First-principles data

compound & space group & theory & D(E) averaged from about 0.2 eV below to about 0.2 eV above E$_{F}$ [states/eV per atom] \\
\hline
In$_{3}$B$_{2}$PAs$_{4}$ & Imm2, orthorhombic & r2SCAN+D4 & 0.029 \\